Calculated properties

AlN, C_N–V_N complex, charge +2, atom: Al with 2 N at 1.83 Å and 1 C at 1.85 Å, 1.8 Å from the defect by HSE06 ΔSCF on r²SCAN geometries (remark: such values missed their lab check, which had only other elements) → core-level Al 2p binding-energy shift (relative to the perfect crystal) 0.75 eV
amorphous Al2O3 sandwiched between Mo(110) electrodes with 6.2 additional O atoms/nm², Al atom (bonded to 3 O at 1.76 to 1.81 Å and 1 N at 1.87 Å; bonded to the added N; 3.1 Å into the amorphous Al2O3 from the electrode's outer plane) at interstitial N (1.3 Å outside the electrode's outer plane) in a stack by PBEsol ΔSCF on r²SCAN geometries (remark: atoms' shifts narrowly missed their lab check; one small model of the interface; the stack has a lower, rebuilt form; includes a wider rearrangement of the stack; the shift's zero is unsure by a few tenths of an eV; the frozen core made Al's shifts 12% off in test molecules) → core-level Al 2p binding-energy shift (relative to the mean line 3 to 5.5 Å from the metal in the amorphous Al2O3 without the defect) -1.02 eV, initial-state part of the Al 2p shift (relative to the mean line 3 to 5.5 Å from the metal in the amorphous Al2O3 without the defect) -0.59 eV, final-state (screening) part of the Al 2p shift (relative to the mean line 3 to 5.5 Å from the metal in the amorphous Al2O3 without the defect) -0.43 eV
all-amorphous HfO2-on-Al2O3 stack, Al atom (bonded to 3 O at 1.81 to 1.86 Å and 1 Hf at 2.99 Å; 1.6 Å from the defect's centre; 0.2 Å into the amorphous HfO2 from the interface) at an O vacancy (charge -1; spin moment 1 μB; 1.7 Å into the amorphous HfO2 from the interface) in a stack by PBEsol ΔSCF on HSE06 geometries (remark: atoms' shifts narrowly missed their lab check; one small model of the interface; the mean of any spin-split line; includes a wider rearrangement of the stack; the frozen core made Al's shifts 12% off in test molecules) → core-level Al 2p binding-energy shift (relative to the same atom without the defect) -1.66 eV
all-amorphous Al2O3-on-InGaZn4O7 stack, Al atom (bonded to 5 O at 1.82 to 1.97 Å; 2.6 Å from the defect's centre; 1.9 Å into the amorphous Al2O3 from the interface) at interstitial H (charge +1; 1.1 Å into the amorphous Al2O3 from the interface) in a stack by HSE06 ΔSCF (remark: atoms' shifts narrowly missed their lab check; one small model of the interface; the frozen core made Al's shifts 12% off in test molecules) → core-level Al 2p binding-energy shift (relative to the mean line inside the amorphous Al2O3 without the defect) 0.88 eV
α-Al2O3, point defect Rh_Al, charge 0, atom: Al with 6 O at 1.85 to 2.01 Å, 2.6 Å from the defect by PBEsol ΔSCF on r²SCAN geometries (remark: such values missed their lab check, which had only other elements) → core-level Al 2p binding-energy shift (relative to the perfect crystal) 0.16 eV
Al2O3/Al0.25Ga0.75N(0001), Al atom (bonded to 5 O at 1.83 to 1.97 Å; 1.7 Å into the amorphous Al2O3 from the interface at the Ga face (0001) of Al0.25Ga0.75N) in a stack by r²SCAN ΔSCF on HSE06 geometries (remark: atoms' shifts narrowly missed their lab check; one small model of the interface; the glass has partly ordered; the frozen core made Al's shifts 12% off in test molecules; includes this model's interface dipole) → core-level Al 2p binding-energy shift (relative to the mean line inside the Al0.25Ga0.75N) 1.56 eV
Al2O3 film on a cation-terminated (001) In0.5Ga0.5As substrate, Al atom (bonded to 4 O at 1.78 to 2.12 Å; 1.7 Å from the defect's centre; 2.0 Å into the amorphous Al2O3 from the interface) at an O vacancy (charge 0; 3.3 Å into the amorphous Al2O3 from the interface) in a stack by r²SCAN ΔSCF on HSE06 geometries (remark: atoms' shifts narrowly missed their lab check; one small model of the interface; the alloy is an ordered stand-in; the frozen core made Al's shifts 12% off in test molecules) → core-level Al 2p binding-energy shift (relative to the mean line inside the amorphous Al2O3 without the defect) 0.01 eV
all-amorphous Al2O3-on-SiO2 stack, Al atom (bonded to 1 H at 1.66 Å and 5 O at 1.84 to 2.23 Å; bonded to the added H; 2.0 Å into the amorphous Al2O3 from the interface) at interstitial H (charge -1; 1.5 Å into the amorphous Al2O3 from the interface) in a stack by r²SCAN ΔSCF on HSE06 geometries (remark: atoms' shifts narrowly missed their lab check; one small model of the interface; the frozen core made Al's shifts 12% off in test molecules) → core-level Al 2p binding-energy shift (relative to the same atom without the defect) -0.91 eV
monoclinic InGaZnO4 (space group P2/m), Al_Zn–N_O complex, Ga and Zn ordered in rows, charge 0, on the O site with 2 Ga at 1.89 to 1.90 Å and 2 Zn at 1.99 to 2.34 Å, atom: Al with 4 O at 1.82 to 1.93 Å and 1 N at 1.99 Å, part of the defect by r²SCAN ΔSCF (remark: such values missed their lab check, which had only other elements) → core-level Al 2p binding-energy shift (relative to Al on Ga's site at charge 0) -0.22 eV, initial-state part of the Al 2p shift (relative to Al on Ga's site at charge 0) -0.14 eV, final-state (screening) part of the Al 2p shift (relative to Al on Ga's site at charge 0) -0.08 eV
Si3N4/Al0.25Ga0.75N (polar faces), Al atom (bonded to 4 N at 1.85 to 1.92 Å; 0.8 Å into the Al0.25Ga0.75N from the interface at the metal face (0001) of Al0.25Ga0.75N) in a stack by r²SCAN ΔSCF on HSE06 geometries (remark: atoms' shifts narrowly missed their lab check; one small model of the interface; the frozen core made Al's shifts 12% off in test molecules) → core-level Al 2p binding-energy shift (relative to the mean line inside the Al0.25Ga0.75N) -0.09 eV
all-amorphous ZrO2-on-Al2O3 stack, Al atom (bonded to 3 O at 1.84 to 1.86 Å and 1 Zr at 3.18 Å; 1.6 Å from the defect's centre; 0.2 Å into the amorphous ZrO2 from the interface) at an O vacancy (charge 0; 1.7 Å into the amorphous ZrO2 from the interface) in a stack by HSE06 ΔSCF (remark: atoms' shifts narrowly missed their lab check; one small model of the interface; the frozen core made Al's shifts 12% off in test molecules; includes this model's interface dipole) → core-level Al 2p binding-energy shift (relative to the mean line inside the amorphous Al2O3 without the defect) -0.66 eV
diamond cubic Si (space group Fd-3m), Al on Si's site next to Te on Si's site, charge +1, atom: Al with 3 Si at 2.39 to 2.40 Å and 1 Te at 2.69 Å, part of the defect by HSE06 ΔSCF on r²SCAN geometries (remark: such values missed their lab check, which had only other elements; one k-point can split like atoms by about 0.3 eV) → core-level Al 2p binding-energy shift (relative to Al on Si's site at charge -1) 1.35 eV
Al2O3 on GaN(0001), Al atom (bonded to 1 H at 1.80 Å and 5 O at 1.87 to 2.03 Å; bonded to the added H; 4.2 Å into the amorphous Al2O3 from the interface at the N face (000-1) of GaN) at interstitial H (charge -1; 5.0 Å into the amorphous Al2O3 from the interface at the N face (000-1) of GaN) in a stack by r²SCAN ΔSCF on HSE06 geometries (remark: atoms' shifts narrowly missed their lab check; one small model of the interface; the glass has partly ordered; the frozen core made Al's shifts 12% off in test molecules) → core-level Al 2p binding-energy shift (relative to the same atom without the defect) -0.80 eV